rhombohedral AsHSr (R3m) by PET-OMat-S (machine-learned potential) -> stiffness matrix element C44 26.00 GPa, ν_H 0.260, aggregate compressional wave velocity V_P 3.807 km s⁻¹, transverse sound velocity v_t of the polycrystalline aggregate 2.169 km s⁻¹, θ_D^el 253.8 K
trigonal Ca₂O₃Zn (P3̄m1) by DFT (LDA) -> bulk modulus K 150 GPa